Compound & Space group & Theory & Remark & Energy of mixing from KTlCdSiS4 and KRbCdSiS4 in the I222 structure [meV/atom] \\
\hline
K2RbTlCd2Si2S8 & P222, no. 16 & DFT (r2SCAN) & doubtful: the cell and its end members may not have kept one structure & 1.159 \\